rev-vdW-DF2 predicts that dissociation of adsorbed cyclo[C(CCH3)CCHCHCH] into cyclo[C(CCH2)CCHCHCH]* and H* on Ni/Si-terminated NiSi(111) (remark: not checked against measurements) has a reaction energy (each species adsorbed separately) of -0.20 eV.
rev-vdW-DF2//r²SCAN+rVV10 predicts that the reaction O-H* + Mo(PhEt)2 → O-Mo(PhEt)(PhEt·H)* (Mo(PhEt)2 = bis(ethylbenzene)molybdenum) at a full inhibitor layer of (dimethylamino)trimethylsilane (bound by SiMe3(NMe2) + H* → SiC3H9* + C2H7N; 2.8 per nm²) on a-SiO2 with a surface OH coverage of 4.1 per nm² (1.45 nm² periodic slab model) (remark: not checked against measurements; a spectator ligand has slipped on or left its metal; one patch of a glass that a learned potential made; the slab has a lower form) has a reaction energy (from the separated reactants to the adsorbed products) of 2.70 eV.
ωB97M-V//r²SCAN+rVV10 predicts that the etch step (*Si)SiH(OH)2 → *SiH + Si(OH)2(g) (Si(OH)2 leaving) on (111) surface of silicon with one H atop every top-layer Si atom (in-plane supercell area: 1.15 nm2) (remark: r2SCAN+rVV10 missed its lab check on desorption) has a reaction energy (to the separated products) of 1.50 eV and a desorption energy of the gaseous product of 0.21 eV.
optB88-vdW//r²SCAN+rVV10 gives the reaction MoCl5 → MoCl4* + Cl* on bare (111) face of platinum (1.07 nm² periodic slab model) (remark: not checked against measurements; its electronic state is in doubt) a reaction energy (from the separated reactants to the adsorbed products) of -2.50 eV.
optB88-vdW//r²SCAN+rVV10 gives the reaction Hf(NMe2)4 → C8H23HfN4* + H* (by C-H scission; Hf(NMe2)4 = tetrakis(dimethylamido)hafnium) at a full inhibitor layer of methanethiol (bound by MeSH → CH3S* + ½ H2; 8.1 per nm²) on bare W(110) (1.48 nm² cell) (remark: not checked against measurements; a product has no bond to the surface, and might desorb) a reaction energy (from the separated reactants to the adsorbed products) of 1.12 eV.
r²SCAN+rVV10 gives the reaction Si-CH3 + H2O → Si-OH + CH4 of one molecule with one Si-CH3 bond in a-SiC:H with 42 at.% H (modeled as Si40C44H60) (arithmetic mean across 3 typical bonds) (remark: this method missed its lab check on reaction energies; the glass is a bond-switching model) a reaction energy (from the free gas and the empty glass, with the by-product removed to the gas, negative if favourable) of -1.30 eV.
RPBE//rev-vdW-DF2 gives the reaction H2O* → OH* + H* on Si-terminated hexagonal MoSi2(10-11) (remark: not checked against measurements) a reaction energy (each species adsorbed separately) of -0.98 eV.
optB88-vdW//rev-vdW-DF2 predicts that the bond-breaking step that turns adsorbed SiFCH3 into adsorbed SiCH3 plus fluorine adatom on Co/Si-terminated CoSi(100) (remark: not checked against measurements) has a reaction energy (each species adsorbed separately) of 0.36 eV.
r²SCAN on r²SCAN+rVV10 geometries predicts that the reaction Ta-O + NH3 → Ta-NH2 + H-O of one molecule with one Ta-O bond in Ta2O5 glass (a single typical 2.07 Å bond between the attacked Ta (bound to 6 O) and the leaving O (bound to 3 Ta, angles to the bond 106° and 106°)) (remark: the same calculation in r2SCAN+rVV10 missed its lab check on reaction energies; a learned potential made the glass; other bonds change too; the search is unsure in glasses with a metal; the attacked bond doesn't fully break) has a reaction energy (from the free gas and the empty glass, negative if favourable) of 1.77 eV.
optB88-vdW//rev-vdW-DF2 predicts that the reaction MoO2Cl2* + Si* → MoO2Cl* + SiCl* on the Mo(110) surface (remark: this method puts whole depositions too far uphill) has a reaction energy (each species adsorbed separately) of 0.44 eV.
rev-vdW-DF2 predicts that the reaction Co(tmeda)* → Co(CH3N(CH2)CH2CH2N(CH3)CH3)* + H* on Al/Co-terminated CoAl(110) (tmeda: tetramethylethylenediamine) (remark: this method puts whole depositions too far uphill) has a reaction energy (each species adsorbed separately) of -0.01 eV.
RPBE//rev-vdW-DF2 gives the H-transfer step from adsorbed CH3NCH2 to the Cu(111) surface, CH3NCH2* → CH3NCH* + H* (remark: not checked against measurements) a reaction energy (each species adsorbed separately) of 0.57 eV.
rev-vdW-DF2 predicts that the reaction Mo((CH3)3CNH)((CH3)3CN)(NH)* + H* → Mo((CH3)3CN)(NH)* + (CH3)3CNH2* on Mo/N-terminated β-Mo2N(001) (remark: this method puts whole depositions too far uphill; the program warned about an electronic state) has a reaction energy (each species adsorbed separately) of 0.22 eV.
r²SCAN+rVV10 gives the reaction O-H* + HfCp(NMe2)3 → O-Hf(C5H5)(NMe2)2* + HNMe2 (HfCp(NMe2)3 = (cyclopentadienyl)tris(dimethylamido)hafnium) at a full inhibitor layer of pyrrole (bound by pyrrole + OH* → C4H4N* + H2O; 3.3 per nm²), less one molecule per cell, on a-HfO2 with a surface OH coverage of 6.7 per nm² (1.19 nm² periodic slab model) (remark: not checked against measurements; one patch of a glass that a learned potential made; the separated products may be too high) a reaction energy (from the separated reactants to the separated products) of -1.13 eV.
RPBE//rev-vdW-DF2 predicts that the reaction Cu(P(CH3)3)(Cp)* → Cu(cyclo[CCHCHCHCH])(P(CH3)3)* + H* on Al-terminated θ-CuAl2(001) (remark: this method puts whole depositions too far uphill) has a reaction energy (each species adsorbed separately) of -0.06 eV.
r²SCAN+rVV10 gives the reaction N-H* + Ru(tmm)(CO)3 → N-Ru(CO)3(tmm·H)* (Ru(tmm)(CO)3 = tricarbonyl(trimethylenemethane)ruthenium) at a full inhibitor layer of butanal (bound by butanal → C4H8O*; 0.9 per nm²) on amorphous Si3N4 surface with 4.3 NH2 nm⁻² and 4.3 NH nm⁻² (1.16 nm² periodic slab model) (remark: not checked against measurements; its edge-sharing tetrahedra may be unusually reactive; one patch of a glass that a learned potential made; the slab has a lower form) a reaction energy (from the separated reactants to the adsorbed products) of -0.32 eV.
r²SCAN+rVV10//rev-vdW-DF2 predicts that the reaction HCHO* → CH2* + O* on Si-terminated NbSi2(10-12) (remark: not checked against measurements; the surface itself rearranges) has a reaction energy (each species adsorbed separately) of -1.54 eV.
RPBE//r²SCAN+rVV10 predicts that the etch step *Al + *Br → AlBr(g) (the Al is an adatom, and takes Br from the terrace) on RuAl(110) with 1.0 Br per nm² on its terrace (in-plane supercell area: 1.00 nm2) (remark: not checked against measurements; its electronic state is in doubt; r2SCAN+rVV10's magnetism here may be an artefact) has a reaction energy (to the separated products) of 2.24 eV, a reaction energy (to the adsorbed products, before desorption) of -0.36 eV and a desorption energy of the gaseous product of 2.60 eV.
rev-vdW-DF2//r²SCAN+rVV10 gives the reaction Ru(tmm)(CO)3 → Ru(tmm)(CO)2* + CO* (Ru(tmm)(CO)3 = tricarbonyl(trimethylenemethane)ruthenium) at a full inhibitor layer of 3-hexyne (bound by hexyne → C6H9* + H*; 2.6 per nm²), less one molecule per cell, on bare C54-phase TiSi2(001) (1.57 nm² periodic slab model) (remark: not checked against measurements; other bonds change too; the slab has a lower form) a reaction energy (from the separated reactants to the adsorbed products) of -1.31 eV.
rev-vdW-DF2 gives the reaction CH4* → CH3* + H* on Al/Sc-terminated Al3Sc(111) (remark: not checked against measurements) a reaction energy (each species adsorbed separately) of 0.04 eV.
rev-vdW-DF2 gives the reaction Hdmap* → dmap* + H* on Si-terminated NiSi2(111) (Hdmap: 1-dimethylamino-2-propanol, dmap: 1-dimethylamino-2-propoxide) (remark: not checked against measurements) a reaction energy (each species adsorbed separately) of -1.11 eV.
RPBE//rev-vdW-DF2 predicts that dissociation of adsorbed CHNH2 into CNH2* and H* on Si-terminated CoSi2(111) (remark: not checked against measurements) has a reaction energy (each species adsorbed separately) of -0.04 eV.
rev-vdW-DF2//r²SCAN+rVV10 gives the reaction [C4H9S]* + TiCl4 → Cl* + [C4H9S]TiCl3 at a full inhibitor layer of butanethiol (bound by BuSH → C4H9S* + ½ H2; 5.6 per nm²), less one molecule per cell, on clean (100)-oriented TiN surface (1.78 nm² periodic slab model) (remark: not checked against measurements; the reference layer relaxed to a lower form) a reaction energy (from the separated reactants to the separated products) of 0.51 eV.
optB88-vdW//rev-vdW-DF2 gives the bond-breaking step that turns adsorbed AlHF into adsorbed AlF plus hydrogen adatom on Al/Ir-terminated IrAl(110) (remark: this method puts whole depositions too far uphill; a bond is so stretched that an adsorbate may be little more than its pieces) a reaction energy (each species adsorbed separately) of -0.15 eV.